Computed values

B3LYP-D4/C-PCM with no outer waters gives the dication [Ru(C2H8N2)(OH)(H2O)3]²⁺ in water (octahedral, doublet, ligand bound by 2 amine N; ligand, in any protonation state: ethylenediamine) a bond distance d(O–H) for the H with the most positive atomic charge of 0.972 Å, a zero-point energy of 543.3 kJ mol⁻¹ and a Ru coordination number of 6. HSE06 on r2SCAN+rVV10 geometries predicts that antipolar ZrO2 (orthorhombic, Pbca, No. 61) with cation-site occupancies of 6.25% Al and 3.12% Ce and a compensating O-site vacancy fraction of 1.56% (unstressed, disorder represented by a single Zr29Al2CeO63 quasirandom cell) (remark: not checked against measurements) has a calculated electronic band gap (counting any defect levels) of 3.80 eV. ωB97M-V//PBE0-D3(BJ) gives the gas-phase reaction Ti(OMe)3(OEt) → Ti(OH)(OMe)3 + C2H4 (remark: not checked against measurements) a ΔH‡_298K for a single step of 265.5 kJ mol⁻¹, a single-step barrier height in Gibbs free energy at 298 K and 1 bar of 263 kJ mol⁻¹, a single-step barrier height in Gibbs free energy at 500 K and 1 bar of 261 kJ mol⁻¹ and a single-step barrier height in Gibbs free energy at 700 K and 1 bar of 259 kJ mol⁻¹. r²SCAN gives W (Im-3m) ((110) equi-biaxial tensile straining with free Poisson relaxation perpendicular to the plane) a d(W–W) of the most stretched bond at a biaxial strain of 0% of 2.743 Å, a d(W–W) of the most stretched bond at a biaxial strain of 0.8% of 2.765 Å, a d(W–W) of the most stretched bond at a biaxial strain of 2% of 2.797 Å, a d(W–W) of the most stretched bond at a biaxial strain of 4% of 2.852 Å, a d(W–W) of the most stretched bond at a biaxial strain of 6% of 2.907 Å and a d(W–W) of the most stretched bond at a biaxial strain of 8% of 2.962 Å. r²SCAN predicts that an O atom (bonded to 2 In and 1 Ga; 3.16 Å from the defect) at interstitial H (charge -1; as a hydroxyl; nearest metals Zn at 2.3 Å, In at 2.5 Å, In at 2.6 Å, In at 3.0 Å and Ga at 3.5 Å) in InGaZnO4 in a low-density amorphous state at 5.53 g/cm³ (remark: not checked against measurements; a learned potential made the glass; metals trap two of the electrons, and in HSE06 such forms are almost never as stable as charge +1; includes a lasting rearrangement of the glass; without the cell's charged background, about 0.2 eV higher per unit of positive charge; with the core hole its sign may differ) has an O 1s XPS binding energy shift (initial-state approximation) referenced to the mean of all O sites in the defect-free film of -0.63 eV and an initial-state O 1s core-level binding energy shift relative to the same atom in the defect-free structure of -0.38 eV. DD-RSH-CAM predicts that interstitial H in Pb2ZrTiO6 (R3m) has a shortest H–O bond length, q = +1 of 0.97 Å, a shortest H–O bond length, q = 0 of 0.96 Å and a shortest H–Zr bond length, q = -1 of 1.94 Å. PBE0-D3(BJ)//ωB97X-D3(BJ) predicts that gaseous allyl (name: allyl radical) (remark: this method's mean absolute error is over its lab check's limit) has an adiabatic electron affinity Eea of 0.40 eV. ωB97X-D3(BJ) gives gaseous Mo(NH2) (name: amidomolybdenum) (remark: a structure keeps a stray imaginary mode) an energy of zero-point vibrations of 0.621 eV. HSE06 on r2SCAN geometries gives the O atom (of those within 4 Å) whose 1s level changes most at an O vacancy holding one H (charge -1; with two electrons trapped on metals) in amorphous In-Zn-O with In:Zn = 1:2 (remark: such values missed their lab check; a learned potential made the glass; most sites may ionize in a larger cell; most sites are probably less stable than at charge +1) a mean abs(C_Q) of ¹⁷O over 4 sites of 3.12 MHz, a ¹⁷O NMR quadrupolar coupling magnitude abs(C_Q), lowest of 4 sites of 1.60 MHz, a maximum magnitude of the ¹⁷O quadrupolar coupling constant C_Q over 4 sites of 5.10 MHz and a 1σ spread in the magnitude of C_Q(¹⁷O) across 4 sites of 1.48 MHz. ωB97M-V//r2SCAN+rVV10 gives atomic N adsorbed on GaN(0001) where three quarters of the top Ga atoms bear NH2 and one quarter bear NH3 (at an adsorbate coverage of 0.95 per square nanometre) (remark: not checked against measurements; the slab has an unscreened polarization field; at best metastable, as a reacted form is lower in r2SCAN+rVV10) an adsorption energy, negative when adsorption is favourable of -0.08 eV and an E_ads (vs. ½ N2) of 4.93 eV. PBE0-D3(BJ)/SMD//B3LYP-D4 with no outer waters predicts that the anation of [PbF(H2O)3]⁺ by F⁻ to form [PbF2(H2O)] + 2 H2O in aqueous medium (remark: the same calculation in ωB97M-V/SMD missed its lab check; the method's mean absolute error on like measurements is 8.8 log units) has a log K for binding at 25 °C of 14.7. r²SCAN gives antipolar Hf0.5Zr0.5O2 (orthorhombic, Pbca, No. 61) with cation-site occupancies of 6.25% Gd and 3.12% Ge and a compensating O-site vacancy fraction of 1.56% (unstressed, disorder represented by a single Zr15Hf14Gd2GeO63 quasirandom cell) (remark: not checked against measurements) a minimum pseudocubic lattice parameter of 5.055 Å, a second-longest pseudocubic lattice parameter of 5.086 Å and a longest pseudocubic lattice constant of 5.261 Å. HSE06-D3(BJ)//r2SCAN+rVV10 predicts that the reaction O-AlMe(OiPr)* + O3 → O-Al(OiPr)(OOOMe)* (oxidant's insertion; following O-H* + AlMe2(OiPr) → O-AlMe(OiPr)* + CH4; the grafted Al is bonded to one O and one OH of the surface) on hydroxylated α-Al2O3(0001) with 15.3 bridging OH/nm² (in-plane supercell area 1.37 nm²) (remark: not checked against measurements) has an energy of the product relative to the separated reactants of -3.51 eV and an energy change from the separated reactants to the product, at the best site located of -3.61 eV. r²SCAN predicts that Zn_Si in sinoite (Si2N2O) (M_tot = 2 μ_B at q = 0, M_tot = 1 μ_B at q = -1, metastable state at q = -1) (remark: from an extrapolated curve; such values missed their lab check) has an E(q = 0, Req of q = -1) − E(q = 0, Req of q = 0) of 0.53 eV and a Huang–Rhys factor in charge state 0, starting from the geometry of charge state -1 of 8.7. rev-vdW-DF2 predicts that the reaction Si2* → 2 Si* on Al-terminated θ-CuAl2(001) (remark: not checked against measurements) has a reaction energy at infinite separation of the adsorbed species of -0.65 eV. scalar-relativistic PBE0 predicts that an isolated pair of neutral Y and Ir atoms (lowest electronic state found, classical scattering by the repulsive part of the potential, by centre-of-mass energy) (remark: not checked against measurements) has a MTCS at 100 eV of 4.80 Å², a MTCS at 300 eV of 3.26 Å², a MTCS at 1000 eV of 1.93 Å² and a MTCS at 3000 eV of 1.07 Å². r2SCAN with spin–orbit coupling + Boltzmann transport with a constant relaxation time gives Sr7Au3 (P63mc) (structure optimized with r2SCAN) (remark: the same calculation in r2SCAN missed its lab check on Hall coefficients for a constant mean free path) a low-field Hall coefficient R0 for H ∥ a at T = 295 K of -3.79 ×10⁻¹⁰ m³/C, a weak-field ordinary Hall constant at 295 K for a c-axis field (positive if hole-like) of 26.0 ×10⁻¹⁰ m³/C and an ordinary RH at 295 K (low-field limit, directional average, negative if electron-like) of 6.15 ×10⁻¹⁰ m³/C. scalar-relativistic r2SCAN predicts that an isolated pair of neutral In and Pt atoms (lowest electronic state found, relative to the separate atoms) (remark: not checked against measurements; lacks spin-orbit coupling, which matters here) has a pair potential V(r) at r = 1.1 Å of 195.0 eV, a pair potential V(r) at r = 1.2 Å of 125.8 eV, a pair potential V(r) at r = 1.3 Å of 81.26 eV, a pair potential V(r) at r = 1.4 Å of 51.68 eV, a pair potential V(r) at r = 1.5 Å of 31.97 eV and a pair potential V(r) at r = 1.6 Å of 19.04 eV. LAK ΔSCF on r2SCAN geometries predicts that an O atom (bonded to 1 Nb at 1.94 Å and 2 Hf at 2.05 to 2.24 Å; bonded to the added Nb; 4.3 Å into the monoclinic HfO2(010) from the electrode's outer plane) at Nb on Hf's site (2.9 Å into the monoclinic HfO2(010) from the electrode's outer plane) in a stack of monoclinic HfO2(010) between TiN(001) electrodes with 3.7 more O per nm² (remark: atoms' shifts narrowly missed their lab check; one small model of the interface; the shift's zero is unsure by a few tenths of an eV) has an oxygen 1s core-electron binding energy relative to its average between 3 and 5.5 Å from the metal in defect-free monoclinic HfO2(010) of -0.36 eV. vdW-DF2 gives clean NiAl(110) with adsorbed CF (coverage 1.08 per nm², reacted: split into C (on Al and Ni) and F (on Al), 1 C-F bond opened) (remark: the same calculation in r2SCAN+rVV10 missed its lab check; other products may be lower) a reactive adsorption energy from the gas (negative if exothermic) of -5.20 eV. LDA on r2SCAN+rVV10 geometries predicts that a free-standing (110) slab of tetragonal (P42/nmc) Hf0.5Zr0.5O2 with 6 cation layers (planes indexed in a 3.6 × 3.6 × 5.2 Å lattice, alternating hafnium and zirconium planes, 2 F replacing oxygen at each of 2 site(s) per 26 Å² per face) (remark: not checked against measurements) has a parent-crystal ΔE vs. bulk monoclinic (P21/c) of 84.7 meV per cation. rev-vdW-DF2//r2SCAN+rVV10 gives O3 adsorbed on aminated monoclinic HfO2(001), with 3.8 bridging NH2 and 3.8 bridging OH per nm² (coverage 0.95 per nm², intact) (remark: not checked against measurements; the surface is metastable, as it has a lower form; at best metastable, as a reacted form is lower in r2SCAN+rVV10; a bond of the surface opens) an adsorption energy, negative when adsorption is favourable of -0.98 eV. optB88-vdW//r2SCAN+rVV10 gives the reaction Hhfac → hfac* + H* (by O-H scission, opening one of the surface's Si-O bonds; Hhfac = hexafluoroacetylacetone (enol)) on SiOCH, modeled as methylated amorphous SiO2 with 2.8 Si-CH3 and 1.4 OH per nm² (in-plane cell area 1.45 nm²) (remark: not checked against measurements; one patch of a glass that a learned potential made; the slab may have a lower form) an adsorbed-product state energy with respect to the isolated reactants of -0.02 eV. CCSD(T)//ωB97X-D3(BJ) predicts that gaseous MoHF4 (name: tetrafluorohydridomolybdenum) (remark: not checked against measurements; a large triples correction) has a vertical IP of 10.21 eV.